{"compound": "Cd3Te2Se", "space_group": "Imm2", "system": "reaction: uptake_O2", "method": "the RPA on a reaction (on r2SCAN's orbitals, with some energies from r2SCAN+rVV10)", "remark": "with the correction of another form of a product", "RPA energy released on O2 uptake [eV per molecule]": 3.53}
{"compound": "rocksalt manganese mononitride", "system": "reaction: uptake_O2", "method": "the RPA on a reaction (on r2SCAN's orbitals)", "RPA energy released on O2 uptake [eV per molecule]": 5.92}